- intermediate of the gas-phase ligand exchange Sc(acac)3 + BH3 → ScH(acac)2 + BH2OC(CH3)(CHC(CH3)(O)), singlet, with both the old and the new bonds; acac: acetylacetonate: ωB97X-D3(BJ) B-O distance (bond that the reaction forms) 1.56 Å, B-O Mayer bond order (bond that the reaction forms) 0.56
- amorphous indium zinc oxide with an atomic In:Zn ratio of 1:2, Zn atom (bonded to 4 O at 1.92 to 2.08 Å) (the lower in coupling of 2 such), defect-free, quenched sample 3: r2SCAN with semicore states (remark: such values missed their lab check; a learned potential made the glass) quadrupole coupling C_Q of ⁶⁷Zn 24.0 MHz
- amorphous In-Ga-Zn-O (In:Ga:Zn = 2:1:2), O atom (of a hydroxyl; neighbours In at 2.10 Å (which has 5 O), In at 2.20 Å (6 O); H at 1.008 Å; 1.01 Å from the defect) at interstitial H (charge +1; as a hydroxyl; nearest metals Zn at 2.5 Å, In at 2.6 Å, In at 2.7 Å, Zn at 2.9 Å and In at 3.1 Å): r2SCAN with half a core hole (remark: such values missed their lab check; a learned potential made the glass) shift of the onset of the O K-edge absorption (relative to the same atom without the defect) 1.49 eV, shift of the centroid of the O K-edge absorption (relative to the same atom without the defect) 1.58 eV
- Ge on Si's site near the interface of pseudomorphic Si0.5Ge0.5 on Si(001), 2.0 Å into the Si from interface 1, at a site bonded to 4 Si: r²SCAN (remark: one site in one model; shallow levels aren't counted) stable charge across the gap of Si0.5Ge0.5 0.00 e
- amorphous In-Ga-Zn oxide (In:Ga:Zn = 1:3:6), Zn atom (bonded to 5 O; to 4 O without the defect; 3.89 Å from the defect) at an O vacancy holding two H (charge 0; as two H on metals; the missing O was bonded to 1 Ga and 3 Zn; nearest metals Ga at 1.6 Å, Zn at 2.1 Å, Zn at 2.2 Å, Zn at 2.7 Å and Zn at 3.4 Å): LAK on r2SCAN geometries (remark: such values missed their lab check; a learned potential made the glass) quadrupole coupling C_Q of ⁶⁷Zn -10.6 MHz
- gaseous InMe(NCO), name: (isocyanato)(methyl)indium: G0W0@ωB97X-D3(BJ)//ωB97X-D3(BJ) (remark: not checked against measurements) binding energy of occupied level 13 (counted from the highest, with levels of like energy grouped) 25.1 eV, binding energy of occupied level 14 (counted from the highest, with levels of like energy grouped) 27.7 eV, binding energy of occupied level 15 (counted from the highest, with levels of like energy grouped) 32.9 eV
- aqueous etch step in which F⁻ breaks the Si-O bond of Si(OH)3-OH, 2 further explicit waters, etchant at 1 mol/L, associative path: ωB97M-V/C-PCM//B3LYP-D4 (remark: this method missed its lab check) Gibbs energy barrier at 25 °C (largest rise from the reactants or any minimum reached first) 62.4 kJ/mol, log10 of the Eyring rate per bond in s⁻¹ (25 °C, 1 mol/L of etchant) 1.9
- wurtzite aluminum nitride, oxygen at the nitrogen position next to titanium at the aluminum position (ON–TiAl), charge -1, spin 3/2, about C1 symmetry, nucleus: Al with 4 N at 1.87 to 1.90 Å, 5.3 Å from the atom with the most spin: HSE quadrupole coupling eQVzz/h of ²⁷Al 2.57 MHz, field-gradient asymmetry η 0.77, net spin on the atom (in its Voronoi cell) 0.009 electrons, net s spin on the atom (in its PAW sphere) 0.003 electrons, net p spin on the atom (in its PAW sphere) 0.003 electrons, net d spin on the atom (in its PAW sphere) 0.001 electrons
- stibnite (antimony sulfide), interstitial titanium atom (Ti_i), with the pure elements as reservoirs: rev-vdW-DF2 with HSE06 band edges (remark: a lower state may be missing; not checked against measurements) formation energy with Fermi level in mid gap -1.59 eV, most stable charge with Fermi level in mid gap 4 e
- zinc blende silicon carbide, manganese at the silicon position (MnSi), 3C polytype, charge +1, spin 1, about Td symmetry, nucleus: Si with 4 C at 1.88 to 1.91 Å, 3.1 Å from the atom with the most spin, mean of 12 alike: HSE (remark: may be spin-contaminated; the isotropic part lacks core polarization) principal ²⁹Si hyperfine value (smallest in size) -13.8 MHz, principal ²⁹Si hyperfine value (middle in size) -14.3 MHz, principal ²⁹Si hyperfine value (largest in size) -17.4 MHz
- a-ZrO2/a-Al2O3 stack, O atom (bonded to 3 Zr at 2.00 to 2.10 Å; 2.5 Å from the defect's centre; 1.5 Å into the amorphous ZrO2 from the interface) at an O vacancy (charge 0; 1.9 Å into the amorphous ZrO2 from the interface) in a stack: HSE06 ΔSCF (remark: atoms' shifts narrowly missed their lab check; one small model of the interface) core-level O 1s binding-energy shift (relative to the same atom without the defect) -0.07 eV
- bare monoclinic-phase HfO2 (001) substrate, surface Hf atom (bonded to 5 O, and to N of the adsorbate; 0.8 Å below the adsorbate-free surface's top heavy atom) beside reacted SiH(NMe2)3 (split into C4H13N2Si (on Hf and O) and C2H6N (on Hf)), coverage 0.95 per nm²: HSE06 ΔSCF on r2SCAN+rVV10 geometries (remark: its lab check passed, but had no case like this; the surface is metastable, as it has a lower form; other products may be lower; less sure for a transition metal in a compound) core-level Hf 4f7/2 binding-energy shift (relative to the substrate's own line) -0.17 eV
- otherwise Cl-terminated Si(001)-(2×1), reaction SnCl2(g) → SnCl2* (addition to dangling bonds; the Sn atom bridges the two sites) at the two atoms of one dimer (bare Ge and bare Ge), 2.36 nm² cell: r2SCAN+rVV10 (remark: one of the step's bonds has already formed) zero-point correction to the adsorption energy before reaction 0.03 eV
- Ga3AlP4 in P-43m, interstitial As, an ordered alloy: r²SCAN Bader charge of the As atom (defect charge -1) -0.79 e
- adsorbate-free Ge(001)-(2×1), reaction Ga(C2H5)3(g) → Ga(C2H5)2* + C2H5* (dissociative adsorption; the two halves go to the two atoms of one dimer) at whichever two nearby dimer atoms give the lowest path (bare Ge and bare Ge), 2.56 nm² cell: RPBE//r2SCAN+rVV10 (remark: not checked against measurements) adsorption energy before reaction (negative if bound) 0.12 eV, reaction energy (from the separated reactants to the product) -1.03 eV, reaction energy (from the separated reactants to the product, at the best site found) -0.82 eV
- fluorinated MgO(111), with 13.1 F per nm², 1.22 nm² cell: HSE06-D3(BJ)//r2SCAN+rVV10 highest occupied level of the slab (relative to vacuum) -8.96 eV, lowest unoccupied level of the slab (relative to vacuum) -1.80 eV
- aqueous oxidation of the Si-Si bond of SiH3-SiH3 (a cluster model of silicon) by H2O2 with H3O⁺, 3 further explicit waters, etchant at 1 mol/L, its parts already together, one-step oxidation: DLPNO-CCSD(T)/CBS//B3LYP-D4 plus ωB97M-V/SMD solvation (remark: this method missed its lab check; another saddle is lower in this method) log10 of the Eyring rate per bond in s⁻¹ (25 °C, 1 mol/L of preassociated etchant) -11.0
- zincite (zinc oxide), rhenium at the zinc position (ReZn), net spin 2 μB at charge +3 and 3 μB at charge +2: HSE (remark: from an extrapolated curve; such values missed their lab check) relaxation energy (charge +2, from the geometry of charge +3) 1.20 eV, Huang Rhys factor (charge +2, from the geometry of charge +3) 41
- outward migration of atomic hydrogen at the silicon-terminated (021) surface of ZrSi2, axes c < a < b, 1.6 H atoms/nm², from its most stable site up to 2.58 Å deep to that on the surface, no tunneling: BEEF-vdW + harmonic transition-state theory on rescaled rev-vdW-DF2 geometries and vibrations (remark: not checked against measurements; almost no barrier, so only a formal rate) log10 of the rate constant in s⁻¹ (200 °C) 13.0, log10 of the rate constant in s⁻¹ (300 °C) 13.0, log10 of the rate constant in s⁻¹ (400 °C) 13.0
- reaction Rh(Me-amd)(CO)2* → Rh(Me-amd)(CO)* + CO* on Rh(111) precovered with 6.4 CH3 per nm², 1.57 nm² cell, Me-amd: N,N'-dimethylacetamidinate: harmonic transition-state theory on optB88-vdW//rev-vdW-DF2 (remark: the same calculation in rev-vdW-DF2 missed its lab check on clean surfaces' barriers; the saddle has no imaginary mode on a rigid slab; any barrier to entering the layer is left out; may be too fast, as any rise to the separated fragments isn't counted) log10 of the reaction probability per collision from the gas (300 °C, if the layer doesn't block it) 0.0
- migration of the O atom deeper into Pd at its (100) surface, 1.6 O atoms/nm², from its most stable site up to 2.15 Å deep to that 2.15 to 4.3 Å deep: r2SCAN+rVV10 on rescaled rev-vdW-DF2 geometries (remark: not checked against measurements; not the effective barrier, as the route passes a lower minimum that would trap the atom) energy of the saddle point relative to the starting site (without zero-point energy) 1.38 eV
- α-cristobalite SiO2(101) slab bearing 4.9 single silanols (≡Si-OH) per square nanometer of surface, band of the Hf-O stretch of OH bonded to Hf (mixed with the motion of the slab's own bonds; Hf-O stretch of O bonded to Hf and Si; 2 modes per cell) at the reacting site after the step O-HfI3* + H2O → O-HfI2(OH)* + HI (earlier: HfI4 binds at O-H and loses I as HI), 1.6 nm² cell: r2SCAN+rVV10 (remark: not checked against measurements; the product may have lower forms; less sure, as it couples to atoms that were held) infrared intensity (per cell, field normal to the surface) 11 km/mol
- SiCl3F* on Co/Si-terminated CoSi2(110): rev-vdW-DF2 zero-point energy change on adsorption 0.02 eV, net Bader charge on the adsorbate -0.03 e, work function change on adsorption (one adsorbate per 1.21 nm²) -0.07 eV, highest harmonic wavenumber of the adsorbate 900 cm-1
- a C dangling bond (backed by three C, a C on a Si site of the top layer) with Sb in place of the C near the interface of SiO2 on the polar faces of 4H-SiC (model 4), 1.1 Å into the 4H-SiC from interface 1, the Si face, (0001), of 4H-SiC against SiO2: HSE (remark: one site in one model) net spin moment (charge state 0) 0.00 μB, length of the Sb atom's shortest bond, to C (charge state 0) 2.170 Å, intrinsic atomic orbital (IAO) charge of the Sb atom (charge state 0) 0.87 e
- gas-phase addition MoO2(acac)2 + NH3 → Mo(NH2O)(acac)2(OH), acac: acetylacetonate: ωB97X-D3(BJ) Hirshfeld charge on the Mo in the product 0.70 e, Hirshfeld charge on the N in the product -0.10 e
- Pt_Si–H complex near the Si(001)/SiO2 interface, 3.6 Å into the Si from interface 1: HSE (remark: one site in one model) net spin moment (charge state +1) 0.00 μB
- aluminum on the indium site near the interface of a-HfO2 on a-In3GaZn2O8, 0.6 Å into the amorphous In3GaZn2O8 from interface 2, at a site bonded to 6 O: HISS (remark: one site in one model; shallow levels aren't counted) stable charge across the gap of amorphous In3GaZn2O8 0.00 e
- alpha-SnO in P4/nmm, F on O's site next to interstitial H, charge 0, C2 but nearly C2v symmetry, local vibrational mode: the 2nd highest of 3: r²SCAN isotope shift of the harmonic wavenumber (D in place of the defect's H) -219.8 cm-1, harmonic H/D wavenumber ratio (D in place of the defect's H) 1.376
- Mn_6 on β-Si3N4(10-10) (4.5 NH2 nm⁻² and 4.5 NH nm⁻²), unreacted with the surface: HSE06+D3(BJ)//r2SCAN+rVV10 (remark: the same calculation in r2SCAN+rVV10 missed its lab check; its magnetic state differs between methods; the flat form isn't level) energy of the heaped or upright form less the flat-lying form -1.88 eV
- IrH(PF3)4* dissociation into IrH(PF3)3* and PF3* on Ir(111) with 5.6 preadsorbed CO per nm², 1.61 nm² cell: harmonic transition-state theory on rev-vdW-DF2 (remark: this method missed its lab check on clean surfaces' barriers; no saddle was found on the path) log10 of the backward rate constant in s⁻¹ (300 °C, per site at unit coverages) -17.8, log10 of the reaction probability per collision from the gas (300 °C, if the layer doesn't block it) -8.5
- initially unpassivated ZrN(100) with sulfur adsorbed to an areal density of 19.1 atoms/nm², 0.84 nm² cell: RPBE//r2SCAN+rVV10 (remark: a rebuilt layer, which a real surface needn't reach; the slab may be too thin) work function 5.91 eV, change in work function from the unmodified surface 3.78 eV
- surface-hydroxylated m-ZrO2(001) (7.5 OH_br/nm²), surface Zr atom (bonded to 6 O, and to N of the adsorbate; 1.0 Å below the adsorbate-free surface's top heavy atom) beside the adsorbed product of the step O-H* + O-Hf(NEtMe)3* → (O)2Hf(NEtMe)2* + HNEtMe (earlier: Hf(NEtMe)4 binds at O-H and loses NEtMe as HNEtMe), coverage 0.93 per nm²: r2SCAN+rVV10 (remark: the product may have lower forms) shortest bond length Zr-O 2.00 Å, longest bond length Zr-O 2.38 Å, bond length Zr-N (to the adsorbate) 2.43 Å